Computed values

formula & symmetry & case & theory & remark & result \\
\hline
trigonal CNbSe$_{2}$Ta & P3m1 & - & r²SCAN+rVV10 & - & computed band gap of the monolayer 0.00 eV \\
monoclinic HfO2 & P21/c & Si on Hf's site next to a vacancy of Hf & PBE0 & the host may rearrange around Si_Hf–v_Hf(0); Si_Hf–v_Hf can rearrange into a lower defect & transition level (0/3-) above E$_{v}$ 2.09 eV \\
tetragonal Ca$_{4}$GeSe$_{5}$(100) & I4 & outermost layer a half-occupied layer of GeSe, subsurface CaSe, from the bulk band edges & HSE & - & ionization potential (IP) 5.06 eV \\
monoclinic AsP$_{3}$Sn$_{2}$Zn$_{2}$ & C2 & Sn$_{\mathrm{Zn}}$ & r²SCAN with HSE06 band edges & - & unpaired electron number in the q = +2 state 0.00; unpaired electron number in the q = +1 state 1; unpaired electron number in the q = 0 state 0.00 \\
monoclinic Na$_{2}$CuV$_{2}$O$_{4}$F$_{6}$·2H$_{2}$O(001) & P2$_{1}$/c & outermost layer H, subsurface H and O & r²SCAN & - & change in distance of the outermost H atoms from the slab midplane on relaxation -0.35 Å \\
tetragonal As$_{4}$Mg$_{2}$SiSn(001) & I$\bar{4}$ & outermost layer a half-occupied layer of As, subsurface MgSi, from the bulk band edges & r²SCAN+rVV10 & - & E$_{vac}$ − E$_{CBM}$ 4.03 eV \\
cubic RbCdF3 & Pm-3m & (100) surface, ending in half a plane of RbF over CdF2 & r²SCAN & - & mean in-plane tensile surface stress 0.4 N/m \\
cubic CoO$_{6}$Sr$_{2}$Ta & Fm$\bar{3}$m & O$_{\mathrm{i}}$ & r²SCAN with HSE06 band edges & further charges may be stable & E$_{ZPL}$ (hole capture, initial charge -1) 2.99 eV; d$_{FC}$ (hole capture, initial charge state -1) 1.55 eV; emission maximum assuming radiative hole capture by a center of charge -1 1.44 eV; emission FWHM at 300 K for hole capture in charge state -1 0.70 eV \\
monoclinic RhSSn & P2$_{1}$/c & V$_{\mathrm{Rh}}$ & r²SCAN with HSE06 band edges & further charges may be stable & donor level (+/0) above E$_{v}$ 0.26 eV; donor level (+/0) below E$_{c}$ 0.29 eV \\
Ag2InGaTe4 & I-4 & (110) surface, ending in Te over AgIn, from the bulk band edges & r²SCAN+rVV10 & - & E$_{vac}$ − E$_{CBM}$ 4.48 eV \\
rhombohedral Ba$_{4}$O$_{6}$Rh(10$\bar{1}$1) & R$\bar{3}$c & outermost layer O, subsurface 2 Ba, from the bulk band edges & r²SCAN & - & E$_{vac}$ − E$_{CBM}$ 2.00 eV \\
orthorhombic AlLa$_{3}$O$_{6}$ & Cmc2$_{1}$ & Al$_{\mathrm{i}}$, growth conditions giving the lowest defect formation energy & r²SCAN with HSE06 band edges & further charges may be stable & formation energy E$_{f}$ of the defect with charge +3 for a Fermi level at the top of the valence band -8.27 eV; formation energy E$_{f}$ of the defect with charge +2 for a Fermi level at the top of the valence band -4.03 eV; formation energy E$_{f}$ of the defect with charge +1 for a Fermi level at the top of the valence band 0.10 eV \\
orthorhombic BaGaNdO$_{4}$ & P2$_{1}$2$_{1}$2$_{1}$ & Mg$_{\mathrm{Nd}}$ & r²SCAN with HSE06 band edges & further charges may be stable & emission linewidth at 300 K for electron capture by the 0 charge state 0.72 eV \\
Ca2V2O7 & C2/m & interstitial H, in the growth that favours it most & r²SCAN with HSE06 band edges & - & formation energy ΔE$_{f}$ with the Fermi level at the center of the bandgap 0.11 eV \\
tetragonal BiIn$_{2}$Te$_{4}$(110) & P4/nnc & outermost layer a half-occupied layer of Bi, subsurface Te & r²SCAN+rVV10 & - & computed band gap energy at the crystal face 1.07 eV \\
huntite-type B$_{4}$Ga$_{3}$O$_{12}$Y(01$\bar{1}$2) & R32 & outermost layer O, subsurface YBO (out of YGaB$_{2}$O$_{2}$) and O, from the bulk band edges & r²SCAN & - & E$_{vac}$ − E$_{CBM}$ 1.85 eV \\
orthorhombic CaMgSi(101) & Pnma & outermost layer CaSi, subsurface Ca & r²SCAN & - & change in distance of the outermost Ca atoms from the slab midplane on relaxation 0.09 Å; change in distance of the outermost Si atoms from the slab midplane on relaxation -0.12 Å \\
orthorhombic As$_{2}$Se$_{3}$(201) & Pnma & outermost layer Se, subsurface As$_{3}$Se$_{3}$, from the bulk band edges & r²SCAN+rVV10 & - & ionization potential (IP) 5.37 eV \\
pyrochlore O$_{7}$Ru$_{2}$Y$_{2}$(100) & - & outermost layer a half-occupied layer of Y$_{2}$Ru$_{2}$, subsurface O & r²SCAN & - & γ$_{surf}$ 2.15 J m⁻² \\
epsilon-NTi$_{2}$ & - & dilute solid solution of molybdenum & r²SCAN & it replaces Ti; with a chemical potential of -0.37 eV for the replaced atom & solution energy relative to the elemental solute 0.98 eV \\
monoclinic AlIn$_{3}$N$_{4}$ & Cm & Mg$_{\mathrm{In}}$, 2a (0, 0, 0) & HSE & further charges may be stable & acceptor level (0/-) above E$_{v}$ 0.17 eV; acceptor level (0/-) below E$_{c}$ 1.24 eV \\
hexagonal La$_{10}$O$_{3}$Si$_{8}$ & P6/mmm & V$_{\mathrm{Si}}^{×}$, 6k position, fractional coordinates 0.22, 0, 0.5, Si-rich chemical potentials & r²SCAN & - & E$_{form}$ 2.16 eV \\
orthorhombic N$_{4}$Sr$_{3}$W & Pmn2$_{1}$ & Ce$_{\mathrm{Sr}}$, 4b lattice site, (x, y, z) = (0.24, 0.33, 0.5), growth limit where this defect forms most easily & r²SCAN with HSE06 band edges & further charges may be stable & formation energy ΔE$_{f}$ with the Fermi level at the center of the bandgap 0.49 eV \\
monoclinic AsCaO$_{5}$Sc(11$\bar{2}$) & C2/c & outermost layer O, subsurface O and O, from the bulk band edges & r²SCAN & - & ionization potential (IP) 7.85 eV \\
hexagonal Cu$_{2}$Ge & P$\bar{6}$2m & V$_{\mathrm{Cu}}^{×}$, 3g position, fractional coordinates 0.7, 0, 0.5, Cu-rich chemical potential & r²SCAN & - & unrelaxed formation energy E$_{f}$ 0.12 eV; variation of the total magnetic moment 0.0 μB \\
tetragonal GaO$_{6}$RuSb(100) & P4$_{2}$nm & outermost layer O (out of 3 O), subsurface 2 O (out of 3 O) and GaRuSb & r²SCAN & - & γ$_{surf}$ 1.72 J m⁻² \\
beta-Mg$_{2}$O$_{7}$V$_{2}$ & - & v$_{\mathrm{O}}$, 2i position, fractional coordinates 0.32, 0.26, 0.23 & r²SCAN with HSE06 band edges & further charges may be stable & emission FWHM at 300 K for hole capture in charge state +1 0.70 eV \\
monoclinic Bi$_{3}$LaSe$_{6}$ & P2$_{1}$/m & Sn$_{\mathrm{Bi}}$, Wyck. 2e, frac. coords [0.6, 0.25, 0.15] & r²SCAN+rVV10 with HSE06 band edges & - & emission linewidth at 300 K for electron capture by the 0 charge state 0.27 eV \\
Y3CuGeSe7 & P63 & Cu vacancy, in the growth that favours it most & r²SCAN with HSE06 band edges & - & formation energy E$_{f}$ of the defect with charge +1 for a Fermi level at the top of the valence band 1.11 eV; formation energy E$_{f}$ of the defect with charge 0 for a Fermi level at the top of the valence band 1.20 eV; formation energy E$_{f}$ of the defect with charge -1 for a Fermi level at the top of the valence band 1.44 eV \\
α-FeNaO$_{2}$(10$\bar{1}$4) & - & outermost layer O, subsurface NaFe, from the bulk band edges & r²SCAN+U & - & ionization potential (IP) 4.80 eV \\
beta-Ga$_{2}$O$_{3}$(20$\bar{1}$) & C2/m & outermost layer Ga, subsurface O & r²SCAN & - & γ$_{surf}$ 1.08 J m⁻² \\
hexagonal BBaF$_{10}$P(11$\bar{2}$0) & P$\bar{6}$2m & outermost layer 2 F, subsurface BF$_{2}$ and 2 F, from the bulk band edges & HSE & - & ionization potential (IP) 12.48 eV \\